Simulation summary

F₆OsRb₂ (Fm3̄m, #225) by DFT-r2SCAN (remark: doubtful: the cell's symmetry or starting geometry may have kept it from a lower structure) -> density of states within about 0.2 eV of the Fermi level 0.897 states/eV per atom
Sr2PtH6 (Cmce), (110) surface, 7.7 Å film by DFT-HSE06 -> computed smallest direct gap 3.007 eV